harmonic transition-state theory on optB88-vdW//rev-vdW-DF2 predicts that the reaction cyclo[CH(Si)CHCHCHCH]* → (Cp)* + Si* on Ni/Si-terminated NiSi(010) (axes b < a < c) (remark: the same calculation in rev-vdW-DF2 missed its lab check on barriers) has a log10(k_1/s⁻¹), forward step, T = 200 °C of 9.0, a log10(k_1/s⁻¹), forward step, T = 300 °C of 9.9, a log10(k_1/s⁻¹), forward step, T = 400 °C of 10.4 and a log10 k_b (s⁻¹ per site, unit coverages) at 300 °C of 7.3.
harmonic transition-state theory on r2SCAN+rVV10//rev-vdW-DF2 gives the reaction CH3CH2I* → CH3CHI* + H* on Ru(0001) precovered with 5.9 CH3 per nm² (1.02 nm² cell) (remark: the same calculation in rev-vdW-DF2 missed its lab check on clean surfaces' barriers; the barrier may be too high, as the path starts above the reactants' lowest state) a log10(k_1/s⁻¹), forward step, T = 200 °C of 4.7, a log10(k_1/s⁻¹), forward step, T = 300 °C of 6.0 and a log10(k_1/s⁻¹), forward step, T = 400 °C of 6.9.
harmonic transition-state theory on r2SCAN+rVV10//rev-vdW-DF2 predicts that Hf(HI)NI(a) → HfNI(a) + HI(a), HfN(100), Hf/N termination (remark: the same calculation in rev-vdW-DF2 missed its lab check on barriers; a lower path, on which other bonds change too, may exist; freeing the products takes more than this barrier; the saddle is mainly another motion than the bond's breaking; a reactant or product has no intact minimum) has a log10(k_1/s⁻¹), forward step, T = 200 °C of 8.7, a log10(k_1/s⁻¹), forward step, T = 300 °C of 9.3 and a log10(k_1/s⁻¹), forward step, T = 400 °C of 9.8.
harmonic transition-state theory on r2SCAN+rVV10//rev-vdW-DF2 gives the CH3OH* → CH3O* + H* step on the (111) facet of Ir precovered with 1.9 hfac per nm² (1.61 nm² cell, hfac: hexafluoroacetylacetonate) (remark: the same calculation in rev-vdW-DF2 missed its lab check on clean surfaces' barriers; the barrier may be too high, as the path starts above the reactants' lowest state) a log10(k_1/s⁻¹), forward step, T = 200 °C of 2.9, a log10(k_1/s⁻¹), forward step, T = 300 °C of 4.6, a log10(k_1/s⁻¹), forward step, T = 400 °C of 5.8 and a log10 k_b (s⁻¹ per site, unit coverages) at 300 °C of 7.3.
harmonic transition-state theory on r2SCAN+rVV10//rev-vdW-DF2 gives the reaction cyclo[CH(SiH)CHCHCHCH]* → (Cp)* + SiH* on Co/Si-terminated CoSi2(110) (remark: the same calculation in rev-vdW-DF2 missed its lab check on barriers) a log10(k_1/s⁻¹), forward step, T = 200 °C of 6.7, a log10(k_1/s⁻¹), forward step, T = 300 °C of 8.1, a log10(k_1/s⁻¹), forward step, T = 400 °C of 9.0 and a log10 k_b (s⁻¹ per site, unit coverages) at 300 °C of 2.9.
harmonic transition-state theory on optB88-vdW//rev-vdW-DF2 predicts that the elementary step Al(CH2CHCH2)I2* + * → AlI2* + CH2CHCH2* on Al-terminated NiAl(100) (remark: the same calculation in rev-vdW-DF2 missed its lab check on barriers) has a log10(k_1/s⁻¹), forward step, T = 200 °C of 7.8, a log10(k_1/s⁻¹), forward step, T = 300 °C of 8.6, a log10(k_1/s⁻¹), forward step, T = 400 °C of 9.2 and a log10 of the reaction probability per gas-surface collision at 300 °C of 0.0.
harmonic transition-state theory on optB88-vdW//rev-vdW-DF2 gives the reaction MoCp2Cl2* + Si* → MoCp2Cl* + SiCl* on Mo(110) precovered with 11.4 Si per nm² (surface cell area 1.75 nm²) (remark: the same calculation in rev-vdW-DF2 missed its lab check on clean surfaces' barriers; the surface itself rearranges; may be too fast, as any rise to the separated fragments isn't counted) a log10 of the forward rate constant in site⁻¹ s⁻¹ at 200 °C and unit coverages of 6.2, a log10 of the forward rate constant in site⁻¹ s⁻¹ at 300 °C and unit coverages of 7.6 and a log10 of the forward rate constant in site⁻¹ s⁻¹ at 400 °C and unit coverages of 8.5.
harmonic transition-state theory on rev-vdW-DF2 gives 1-dimethylamino-2-propoxide (dmap*) + HCOOH* → 1-dimethylamino-2-propanol (Hdmap*) + HCOO* on Ni(111) (Hdmap: 1-dimethylamino-2-propanol, dmap: 1-dimethylamino-2-propoxide) (remark: this method missed its lab check on barriers; no saddle was found on the path) a log10 of the forward rate constant in site⁻¹ s⁻¹ at 200 °C and unit coverages of 8.4, a log10 of the forward rate constant in site⁻¹ s⁻¹ at 300 °C and unit coverages of 9.2, a log10 of the forward rate constant in site⁻¹ s⁻¹ at 400 °C and unit coverages of 9.8 and a log10 k_b (s⁻¹ per site, unit coverages) at 300 °C of 9.8.
harmonic transition-state theory on r2SCAN+rVV10//rev-vdW-DF2 gives the reaction Rh(C2H4)2(acac)* → Rh(C2H4)2* + acac* on Rh(111) precovered with 7.6 CO per nm² (1.57 nm² cell, acac: acetylacetonate) (remark: the same calculation in rev-vdW-DF2 missed its lab check on clean surfaces' barriers; the barrier may be far too high, as the path may not begin at the reactant's lowest pose; DFT didn't follow the whole path; the slab's lower magnetic state isn't used; may be too fast, as any rise to the separated fragments isn't counted) a log10(k_1/s⁻¹), forward step, T = 200 °C of 1.4, a log10(k_1/s⁻¹), forward step, T = 300 °C of 3.7, a log10(k_1/s⁻¹), forward step, T = 400 °C of 5.3 and a base-10 logarithm of the reaction probability per incident gas molecule at 300 °C, if not blocked by the layer of 0.0.
harmonic transition-state theory on r2SCAN+rVV10//rev-vdW-DF2 gives adsorbed Si3H8 reacting with adsorbed I to give adsorbed SiH3SiH2SiH2 plus adsorbed HI on the Si-terminated (110) surface of Mo3Si precovered with 5.9 I per nm² (surface cell area 1.35 nm²) (remark: the same calculation in rev-vdW-DF2 missed its lab check on clean surfaces' barriers; it may split as it lands; the layer rearranges into a higher form than its reference, and a lower one may exist) a log10 of the forward rate constant in site⁻¹ s⁻¹ at 200 °C and unit coverages of -10.6, a log10 of the forward rate constant in site⁻¹ s⁻¹ at 300 °C and unit coverages of -6.9 and a log10 of the forward rate constant in site⁻¹ s⁻¹ at 400 °C and unit coverages of -4.2.
harmonic transition-state theory on rev-vdW-DF2 gives the reaction Cu(hfac)2* + H* → Cu(hfac)* + Hhfac* on Cu(111) (Hhfac: hexafluoroacetylacetone (enol), hfac: hexafluoroacetylacetonate) (remark: this method missed its lab check on barriers; a lower path, on which other bonds change too, may exist; a lower minimum lies just before the saddle; only an estimate, as no saddle converged) a log10 of the forward rate constant in site⁻¹ s⁻¹ at 200 °C and unit coverages of 2.0, a log10 of the forward rate constant in site⁻¹ s⁻¹ at 300 °C and unit coverages of 4.0 and a log10 of the forward rate constant in site⁻¹ s⁻¹ at 400 °C and unit coverages of 5.4.
harmonic transition-state theory on RPBE//rev-vdW-DF2 predicts that the elementary step cyclo[C(CHCH)CHCHCHCH]* → cyclo[C(CHC)CHCHCHCH]* + H* on the Al/Ru-terminated RuAl(110) surface has a log10(k_1/s⁻¹), forward step, T = 200 °C of 7.6, a log10(k_1/s⁻¹), forward step, T = 300 °C of 8.6, a log10(k_1/s⁻¹), forward step, T = 400 °C of 9.3 and a log10 k_b (s⁻¹ per site, unit coverages) at 300 °C of 7.0.
harmonic transition-state theory on RPBE//rev-vdW-DF2 gives the reaction Si3H8* → SiH3SiH2SiH2* + H* on Si-terminated NbSi2(10-12) precovered with 16.3 F per nm² (1.53 nm² cell) (remark: the surface itself rearranges; the layer rearranges into a lower form than its reference; it may split as it lands; the layer has a lower arrangement that the search missed; the barrier may be far too high, as the path may not begin at the reactant's lowest pose; counts from the reactant's rearranged layer; the top may be too high, as its layer is in a higher form than the reactant's; may include a further rebuilding of the surface; the reactant is unbound in this method, so this means little) a log10(k_1/s⁻¹), forward step, T = 200 °C of -14.3, a log10(k_1/s⁻¹), forward step, T = 300 °C of -9.6 and a log10(k_1/s⁻¹), forward step, T = 400 °C of -6.2.
harmonic transition-state theory on r2SCAN+rVV10//rev-vdW-DF2 gives Al(C2H5)I2(ads) → Al(C2H5)I(ads) + I(ads) on Al/Cu-terminated θ-CuAl2(101) (remark: the same calculation in rev-vdW-DF2 missed its lab check on barriers) a log10(k_1/s⁻¹), forward step, T = 200 °C of 12.4, a log10(k_1/s⁻¹), forward step, T = 300 °C of 12.4, a log10(k_1/s⁻¹), forward step, T = 400 °C of 12.4, a log10 k_b (s⁻¹ per site, unit coverages) at 300 °C of 11.4 and a log10 of the reaction probability per gas-surface collision at 300 °C of 0.0.
harmonic transition-state theory on optB88-vdW//rev-vdW-DF2 predicts that the surface reaction Ni(CH3N(CH3)CH2C(CH3)O)(ads) → Ni(ads) + CH3N(CH3)CH2C(CH3)O(ads) on Ni2Al3(10-11) (Al termination) (remark: the same calculation in rev-vdW-DF2 missed its lab check on barriers; the saddle has no imaginary mode on a rigid slab; an earlier saddle may be higher) has a log10(k_1/s⁻¹), forward step, T = 200 °C of 3.6, a log10(k_1/s⁻¹), forward step, T = 300 °C of 5.0 and a log10(k_1/s⁻¹), forward step, T = 400 °C of 6.1.
harmonic transition-state theory on optB88-vdW//rev-vdW-DF2 gives the reaction TiCp2* → Ti(Cp)* + (Cp)* on Si-terminated C49-TiSi2(021) (axes a < c < b) (remark: the same calculation in rev-vdW-DF2 missed its lab check on barriers; the surface itself rearranges) a log10(k_1/s⁻¹), forward step, T = 200 °C of 6.0, a log10(k_1/s⁻¹), forward step, T = 300 °C of 7.4 and a log10(k_1/s⁻¹), forward step, T = 400 °C of 8.4.
harmonic transition-state theory on rev-vdW-DF2 predicts that ZrI4* + AlI3* → AlI4* + ZrI3* on the Al-terminated (110) surface of D0₂₃ ZrAl3 (remark: this method missed its lab check on barriers; the path's real top is probably higher; only an estimate, as no saddle converged; further bonds break past the saddle) has a log10 of the forward rate constant in site⁻¹ s⁻¹ at 200 °C and unit coverages of -1.6, a log10 of the forward rate constant in site⁻¹ s⁻¹ at 300 °C and unit coverages of 1.1, a log10 of the forward rate constant in site⁻¹ s⁻¹ at 400 °C and unit coverages of 3.1 and a log10 k_b (s⁻¹ per site, unit coverages) at 300 °C of 13.1.
harmonic transition-state theory on r2SCAN+rVV10//rev-vdW-DF2 predicts that the reaction AlCpI* → Al(Cp)* + I* on Al/Cu-terminated η2-CuAl(001) (axes b < c < a) (remark: the same calculation in rev-vdW-DF2 missed its lab check on barriers; an adsorbate has partly split) has a log10(k_1/s⁻¹), forward step, T = 200 °C of 6.1, a log10(k_1/s⁻¹), forward step, T = 300 °C of 6.9 and a log10(k_1/s⁻¹), forward step, T = 400 °C of 7.5.
harmonic transition-state theory on RPBE//rev-vdW-DF2 predicts that the reaction H2* + Cl* → HCl* + H* on Si-terminated Mo5Si3(110) has a log10 of the forward rate constant in site⁻¹ s⁻¹ at 200 °C and unit coverages of -4.9, a log10 of the forward rate constant in site⁻¹ s⁻¹ at 300 °C and unit coverages of -2.4, a log10 of the forward rate constant in site⁻¹ s⁻¹ at 400 °C and unit coverages of -0.6 and a log10 k_b (s⁻¹ per site, unit coverages) at 300 °C of 5.8.
harmonic transition-state theory on optB88-vdW//rev-vdW-DF2 gives the dissociation of adsorbed Ta(CH3)3Cl2 into adsorbed Ta(CH2)(CH3)2Cl2 and adsorbed H on the Si-terminated (10-12) surface of TaSi2 precovered with 13.8 H per nm² (surface cell area 1.53 nm²) (remark: the same calculation in rev-vdW-DF2 missed its lab check on clean surfaces' barriers; the surface itself rearranges; may be too fast, as any rise to the separated fragments isn't counted) a log10(k_1/s⁻¹), forward step, T = 200 °C of -7.6, a log10(k_1/s⁻¹), forward step, T = 300 °C of -4.3, a log10(k_1/s⁻¹), forward step, T = 400 °C of -1.9 and a base-10 logarithm of the reaction probability per incident gas molecule at 300 °C, if not blocked by the layer of -15.7.
harmonic transition-state theory on optB88-vdW//rev-vdW-DF2 gives the reaction Ti(CH3CH(CH3)O)4* → TiO(CH3CH(CH3)O)3* + CH3CHCH3* on N/Ti-terminated TiN(100) (remark: the same calculation in rev-vdW-DF2 missed its lab check on barriers) a log10(k_1/s⁻¹), forward step, T = 200 °C of 3.0, a log10(k_1/s⁻¹), forward step, T = 300 °C of 5.0, a log10(k_1/s⁻¹), forward step, T = 400 °C of 6.3, a log10 k_b (s⁻¹ per site, unit coverages) at 300 °C of 0.3 and a log10 of the reaction probability per gas-surface collision at 300 °C of 0.0.
harmonic transition-state theory on r2SCAN+rVV10//rev-vdW-DF2 predicts that the elementary step HN(CH3)2* → N(CH3)2* + H* at the Si/Ti-terminated (0001) surface of Ti5Si3 (remark: the same calculation in rev-vdW-DF2 missed its lab check on barriers; run without spin, with rev-vdW-DF2's change with spin added; the program warned about an electronic state) has a log10(k_1/s⁻¹), forward step, T = 200 °C of 6.8, a log10(k_1/s⁻¹), forward step, T = 300 °C of 7.9, a log10(k_1/s⁻¹), forward step, T = 400 °C of 8.7, a log10 k_b (s⁻¹ per site, unit coverages) at 300 °C of -7.7 and a log10 of the reaction probability per gas-surface collision at 300 °C of 0.0.
harmonic transition-state theory on optB88-vdW//rev-vdW-DF2 gives the reaction Si2H6* → 2 SiH3* on Si-terminated IrSi(011) (axes b < a < c) precovered with 2.5 CH2CHCH2 per nm² (surface cell area 1.57 nm²) (remark: the same calculation in rev-vdW-DF2 missed its lab check on clean surfaces' barriers; it may split as it lands; the path may rise further; only an estimate, as no saddle converged) a log10(k_1/s⁻¹), forward step, T = 200 °C of 7.1, a log10(k_1/s⁻¹), forward step, T = 300 °C of 7.7 and a log10(k_1/s⁻¹), forward step, T = 400 °C of 8.2.
harmonic transition-state theory on RPBE//rev-vdW-DF2 gives the reaction Sc(Me-amd)3* → Sc(Me-amd)2* + Me-amd* on Al/Sc-terminated Al3Sc(111) precovered with 3.4 C2H5 per nm² (2.03 nm² cell, Me-amd: N,N'-dimethylacetamidinate) (remark: the saddle has no imaginary mode on a rigid slab; may be too fast, as any rise to the separated fragments isn't counted; the reactant is unbound in this method, so this means little) a log10(k_1/s⁻¹), forward step, T = 200 °C of 4.8, a log10(k_1/s⁻¹), forward step, T = 300 °C of 5.9 and a log10(k_1/s⁻¹), forward step, T = 400 °C of 6.7.
harmonic transition-state theory on r2SCAN+rVV10//rev-vdW-DF2 predicts that the reaction Al(CH3)3Cl* + CoCl* → Al(CH3)2Cl* + Co(CH3)Cl* on Co(0001) (remark: the same calculation in rev-vdW-DF2 missed its lab check on barriers; a bond is so stretched that an adsorbate may be little more than its pieces; the barrier may be far too high, as the path may not begin at the reactant's lowest pose; only an estimate, as no saddle converged; a reactant or product has no intact minimum) has a log10 of the forward rate constant in site⁻¹ s⁻¹ at 200 °C and unit coverages of 5.9, a log10 of the forward rate constant in site⁻¹ s⁻¹ at 300 °C and unit coverages of 7.2 and a log10 of the forward rate constant in site⁻¹ s⁻¹ at 400 °C and unit coverages of 8.0.
harmonic transition-state theory on rev-vdW-DF2 predicts that CCHCHCO* → CHCHC* + CO* on Pt(111) (remark: this method missed its lab check on barriers) has a log10(k_1/s⁻¹), forward step, T = 200 °C of 4.9, a log10(k_1/s⁻¹), forward step, T = 300 °C of 6.4, a log10(k_1/s⁻¹), forward step, T = 400 °C of 7.4 and a log10 k_b (s⁻¹ per site, unit coverages) at 300 °C of 1.9.